With G0W0@ωB97X-D3(BJ)//ωB97X-D3(BJ), we obtain for gaseous GeHI3 (name: triiodogermane) a binding energy of occupied level 7 (counted from the highest, with levels of like energy grouped) of 17.5 eV.
Calculations on gaseous LaH(iPr)2 (name: hydridodiisopropyllanthanum) with G0W0@ωB97X-D3(BJ)//ωB97X-D3(BJ) (remark: not checked against measurements) yield a binding energy of occupied level 7 (counted from the highest, with levels of like energy grouped) of 14.2 eV, a binding energy of occupied level 8 (counted from the highest, with levels of like energy grouped) of 14.5 eV, a binding energy of occupied level 9 (counted from the highest, with levels of like energy grouped) of 14.9 eV, a binding energy of occupied level 10 (counted from the highest, with levels of like energy grouped) of 15.4 eV, a binding energy of occupied level 11 (counted from the highest, with levels of like energy grouped) of 18.5 eV and a binding energy of occupied level 12 (counted from the highest, with levels of like energy grouped) of 22.3 eV.
With G0W0@ωB97X-D3(BJ)//ωB97X-D3(BJ), we obtain for gaseous CoCp (name: (cyclopentadienyl)cobalt) (remark: not checked against measurements) a binding energy of occupied level 7 (counted from the highest, with levels of like energy grouped) of 10.1 eV, a binding energy of occupied level 8 (counted from the highest, with levels of like energy grouped) of 12.7 eV, a binding energy of occupied level 9 (counted from the highest, with levels of like energy grouped) of 12.9 eV, a binding energy of occupied level 10 (counted from the highest, with levels of like energy grouped) of 13.4 eV, a binding energy of occupied level 11 (counted from the highest, with levels of like energy grouped) of 13.5 eV and a binding energy of occupied level 12 (counted from the highest, with levels of like energy grouped) of 17.2 eV.
With G0W0@ωB97X-D3(BJ)//ωB97X-D3(BJ), we obtain for gaseous B(SMe)3 (name: tris(methanethiolato)borane) a binding energy of occupied level 7 (counted from the highest, with levels of like energy grouped) of 14.9 eV, a binding energy of occupied level 8 (counted from the highest, with levels of like energy grouped) of 15.3 eV and a binding energy of occupied level 9 (counted from the highest, with levels of like energy grouped) of 15.8 eV.
With G0W0@ωB97X-D3(BJ)//ωB97X-D3(BJ), we obtain for gaseous SiH2(SMe2) (name: (dimethyl sulfide)dihydridosilicon) a binding energy of occupied level 7 (counted from the highest, with levels of like energy grouped) of 15.4 eV, a binding energy of occupied level 8 (counted from the highest, with levels of like energy grouped) of 15.7 eV, a binding energy of occupied level 9 (counted from the highest, with levels of like energy grouped) of 16.2 eV and a binding energy of occupied level 10 (counted from the highest, with levels of like energy grouped) of 16.8 eV.
Calculations on gaseous Si(NMe2)3(OMe) (name: tris(dimethylamino)(methoxy)silane) with G0W0@ωB97X-D3(BJ)//ωB97X-D3(BJ) yield a binding energy of occupied level 7 (counted from the highest, with levels of like energy grouped) of 12.9 eV, a binding energy of occupied level 8 (counted from the highest, with levels of like energy grouped) of 13.4 eV, a binding energy of occupied level 9 (counted from the highest, with levels of like energy grouped) of 13.7 eV, a binding energy of occupied level 10 (counted from the highest, with levels of like energy grouped) of 14.6 eV, a binding energy of occupied level 11 (counted from the highest, with levels of like energy grouped) of 14.8 eV and a binding energy of occupied level 12 (counted from the highest, with levels of like energy grouped) of 15.1 eV.
With G0W0@ωB97X-D3(BJ)//ωB97X-D3(BJ), we obtain for gaseous CoI(CO) (name: carbonyliodocobalt) (remark: not checked against measurements) a binding energy of occupied level 7 (counted from the highest, with levels of like energy grouped) of 10.9 eV, a binding energy of occupied level 8 (counted from the highest, with levels of like energy grouped) of 11.2 eV, a binding energy of occupied level 9 (counted from the highest, with levels of like energy grouped) of 11.3 eV, a binding energy of occupied level 10 (counted from the highest, with levels of like energy grouped) of 11.9 eV, a binding energy of occupied level 11 (counted from the highest, with levels of like energy grouped) of 16.9 eV and a binding energy of occupied level 12 (counted from the highest, with levels of like energy grouped) of 16.9 eV.
With G0W0@ωB97X-D3(BJ)//ωB97X-D3(BJ), we obtain for gaseous HfH2Cl2 (name: dichlorodihydridohafnium) (remark: not checked against measurements) a binding energy of occupied level 7 (counted from the highest, with levels of like energy grouped) of 14.1 eV and a binding energy of occupied level 8 (counted from the highest, with levels of like energy grouped) of 25.0 eV.
With G0W0@ωB97X-D3(BJ)//ωB97X-D3(BJ), we obtain for gaseous ZrCp(NH2)3 (name: triamido(cyclopentadienyl)zirconium) (remark: not checked against measurements) a binding energy of occupied level 7 (counted from the highest, with levels of like energy grouped) of 13.4 eV, a binding energy of occupied level 8 (counted from the highest, with levels of like energy grouped) of 13.8 eV, a binding energy of occupied level 9 (counted from the highest, with levels of like energy grouped) of 15.4 eV, a binding energy of occupied level 10 (counted from the highest, with levels of like energy grouped) of 17.6 eV, a binding energy of occupied level 11 (counted from the highest, with levels of like energy grouped) of 18.0 eV and a binding energy of occupied level 12 (counted from the highest, with levels of like energy grouped) of 22.5 eV.
With G0W0@ωB97X-D3(BJ)//ωB97X-D3(BJ), we obtain for gaseous SOF4 (name: thionyl tetrafluoride) a binding energy of occupied level 7 (counted from the highest, with levels of like energy grouped) of 18.8 eV and a binding energy of occupied level 8 (counted from the highest, with levels of like energy grouped) of 19.8 eV.
With G0W0@ωB97X-D3(BJ)//ωB97X-D3(BJ), we obtain for gaseous AsEt3 (name: triethylarsine) a binding energy of occupied level 7 (counted from the highest, with levels of like energy grouped) of 14.8 eV, a binding energy of occupied level 8 (counted from the highest, with levels of like energy grouped) of 15.3 eV and a binding energy of occupied level 9 (counted from the highest, with levels of like energy grouped) of 17.4 eV.
Calculations on gaseous MoCl5(SMe2) (name: pentachloro(dimethyl sulfide)molybdenum) with G0W0@ωB97X-D3(BJ)//ωB97X-D3(BJ) (remark: not checked against measurements) yield a binding energy of occupied level 7 (counted from the highest, with levels of like energy grouped) of 12.5 eV, a binding energy of occupied level 8 (counted from the highest, with levels of like energy grouped) of 12.8 eV, a binding energy of occupied level 9 (counted from the highest, with levels of like energy grouped) of 13.4 eV, a binding energy of occupied level 10 (counted from the highest, with levels of like energy grouped) of 13.5 eV, a binding energy of occupied level 11 (counted from the highest, with levels of like energy grouped) of 13.7 eV and a binding energy of occupied level 12 (counted from the highest, with levels of like energy grouped) of 13.9 eV.
With G0W0@ωB97X-D3(BJ)//ωB97X-D3(BJ), we obtain for gaseous BH3(NCMe) (name: (acetonitrile)trihydridoboron) (remark: not checked against measurements) a binding energy of occupied level 7 (counted from the highest, with levels of like energy grouped) of 26.1 eV and a binding energy of occupied level 8 (counted from the highest, with levels of like energy grouped) of 30.6 eV.
With G0W0@ωB97X-D3(BJ)//ωB97X-D3(BJ), we obtain for gaseous NbOCl (name: chlorooxoniobium) (remark: not checked against measurements) a binding energy of occupied level 7 (counted from the highest, with levels of like energy grouped) of 12.7 eV, a binding energy of occupied level 8 (counted from the highest, with levels of like energy grouped) of 12.9 eV, a binding energy of occupied level 9 (counted from the highest, with levels of like energy grouped) of 13.2 eV, a binding energy of occupied level 10 (counted from the highest, with levels of like energy grouped) of 24.0 eV and a binding energy of occupied level 11 (counted from the highest, with levels of like energy grouped) of 27.2 eV.
Calculations on gaseous TiCl3(NSi2H6) (name: trichloro(disilylamido)titanium) with G0W0@ωB97X-D3(BJ)//ωB97X-D3(BJ) (remark: not checked against measurements) yield a binding energy of occupied level 7 (counted from the highest, with levels of like energy grouped) of 12.8 eV, a binding energy of occupied level 8 (counted from the highest, with levels of like energy grouped) of 12.8 eV, a binding energy of occupied level 9 (counted from the highest, with levels of like energy grouped) of 13.0 eV, a binding energy of occupied level 10 (counted from the highest, with levels of like energy grouped) of 13.1 eV, a binding energy of occupied level 11 (counted from the highest, with levels of like energy grouped) of 13.5 eV and a binding energy of occupied level 12 (counted from the highest, with levels of like energy grouped) of 14.0 eV.
With G0W0@ωB97X-D3(BJ)//ωB97X-D3(BJ), we obtain for gaseous NCl (name: nitrogen monochloride) (remark: not checked against measurements) a binding energy of occupied level 7 (counted from the highest, with levels of like energy grouped) of 23.2 eV, a binding energy of occupied level 8 (counted from the highest, with levels of like energy grouped) of 29.4 eV and a binding energy of occupied level 9 (counted from the highest, with levels of like energy grouped) of 30.5 eV.
Calculations on gaseous Bi(NMe2)2 (name: bis(dimethylamido)bismuth) with G0W0@ωB97X-D3(BJ)//ωB97X-D3(BJ) (remark: not checked against measurements) yield a binding energy of occupied level 7 (counted from the highest, with levels of like energy grouped) of 10.6 eV, a binding energy of occupied level 8 (counted from the highest, with levels of like energy grouped) of 11.0 eV, a binding energy of occupied level 9 (counted from the highest, with levels of like energy grouped) of 12.8 eV, a binding energy of occupied level 10 (counted from the highest, with levels of like energy grouped) of 13.6 eV, a binding energy of occupied level 11 (counted from the highest, with levels of like energy grouped) of 14.5 eV and a binding energy of occupied level 12 (counted from the highest, with levels of like energy grouped) of 14.6 eV.
Calculations on gaseous SeEt2 (name: diethylselenium) with G0W0@ωB97X-D3(BJ)//ωB97X-D3(BJ) yield a binding energy of occupied level 7 (counted from the highest, with levels of like energy grouped) of 14.6 eV, a binding energy of occupied level 8 (counted from the highest, with levels of like energy grouped) of 15.6 eV, a binding energy of occupied level 9 (counted from the highest, with levels of like energy grouped) of 16.1 eV and a binding energy of occupied level 10 (counted from the highest, with levels of like energy grouped) of 18.8 eV.
With G0W0@ωB97X-D3(BJ)//ωB97X-D3(BJ), we obtain for gaseous BCl2(StBu) (name: (tert-butanethiolato)dichloroborane) a binding energy of occupied level 7 (counted from the highest, with levels of like energy grouped) of 13.5 eV, a binding energy of occupied level 8 (counted from the highest, with levels of like energy grouped) of 13.6 eV, a binding energy of occupied level 9 (counted from the highest, with levels of like energy grouped) of 14.3 eV, a binding energy of occupied level 10 (counted from the highest, with levels of like energy grouped) of 14.6 eV, a binding energy of occupied level 11 (counted from the highest, with levels of like energy grouped) of 15.8 eV and a binding energy of occupied level 12 (counted from the highest, with levels of like energy grouped) of 16.9 eV.